First-principles data

ordered Cs$_{0.25}$Rb$_{0.25}$Li$_{0.5}$Br$_{0.75}$Cl$_{0.25}$ in Amm2, No. 38; DFT (PBEsol); highest Γ-point phonon frequency of the simulation cell 349.2 cm^-1; mixing energy relative to CsRbLi$_2$Br$_4$ and CsRbLi$_2$Cl$_4$ in the Amm2 structure 8.338 meV per atom
ordered In$_{0.6}$Al$_{0.4}$P in Imm2, No. 44; r2SCAN meta-GGA; directionally averaged hole effective mass (harmonic mean) 0.282 m_e
InAgMg$_2$Se$_4$ in I-42m, No. 121, -0.75% isotropic strain within the (100) plane; DFT (PBEsol) (remark: doubtful); relative permittivity ε$_r$ (electronic contribution, averaged over directions) 6.708; long-wavelength refractive index n$_∞$ averaged over polarisation directions 2.590
TiTa$_2$Si$_3$C$_6$ in P3m1, No. 156, +1.2% shear deformation between [0001] and [11-20]; DFT (PBEsol); calculated band gap 0.0 eV
ilmenite-type MnZnO$_3$; SevenNet-l3i5 (machine-learned potential) (remark: without LO-TO splitting); top zone-centre optical mode 617 cm^-1
ordered ScMoSn$_{0.75}$Ge$_{0.25}$ in I4mm, No. 107, lattice fixed to that of Sc$_4$Nb$_4$Sn$_3$Ge; AM05; DOS within ~0.4 eV of E$_F$ 0.875 states/eV per atom
InTeS in Cmcm, at 3 GPa; HSE06 hybrid DFT; lowest Γ-point phonon frequency excluding acoustic modes (imaginary reported as negative) -28.68 cm^-1
Pb$_2$YSbO$_6$ in C2/m, No. 12, +4.5% shear deformation between [001] and [010]; vdW-DF2; strain energy 5.587 meV per atom; shear stress 2.580 GPa
Nb3CN2 in P-62m; r2SCAN meta-GGA; ρλ along the c-axis 15.25 10⁻¹⁶ Ω m²
SnCaSe$_2$ in C2/m, No. 12; rev-vdW-DF2; atomic volume 27 Å³ per atom
Al4P2AsSb in Pmm2; DFT (PBEsol); lattice parameter a 4.026 angstrom; unit cell dimension b 8.061 angstrom; cell length c 5.683 angstrom; D$_{calc}$ 3.301 g cm⁻³; average nearest-neighbor distance ⟨d$_{NN}$⟩ 2.434 angstrom
AgNaBeSiSe$_4$ in I-4, No. 82, -1.6% axial strain in the [110] direction; r2SCAN meta-GGA (remark: without LO-TO splitting); top zone-centre optical mode 490 cm^-1